Simulation summary

Calculations on SnSrS₃ in Pnma, No. 62 with vdW-DF2 yield an atomic volume of 26.3 Å3/atom.